PBEsol gives a neutral Ti vacancy in Ti4Cr2Ge5 [Ibam] a change in total cell magnetization due to one vacancy of 0.00 Bohr magnetons.